Formula  Space group  Method  Result
Zr3Nb3Ge2Si  P-62m  DFT (PBEsol)  R(589 nm) 58.35 %; optical constant n at 589 nm 3.386; Im(ñ) at 589 nm 3.644; optical constant n at 193 nm 1.940; Im(ñ) at 193 nm 2.116
monoclinic AuSbSe  C2/m  PET-OMAD-S (machine-learned potential)  cell volume per atom 25 Å³/atom